According to PBEsol+D3, the (100) facet of ordered Mg0.2Hg0.8S0.2Te0.8 [I-4m2, no. 119] (6.8 Å thick) (remark: doubtful: it includes the strain energy of another functional's geometry) has a surface energy of 0.4 J/m2. At the r2SCAN+SOC level, the (100) surface of CeS2 [P4/nmm] (8.0 Å film) (remark: doubtful: it includes the strain energy of another functional's geometry) shows a surface energy of 0.3 J/m2.